CoCuSnBi [P3m1], (11-20) surface, 4.1 Å film / HSE12 (remark: doubtful: it includes the strain energy of another functional's geometry) / E<sub>surf</sub> 0.93 J/m2
MnCo2Ge [Fm-3m], Pd substituting for Ge, 1 in 8 / AM05 (remark: doubtful: it includes the strain energy of another functional's geometry) / substitution energy E<sub>sub</sub> 1.64 eV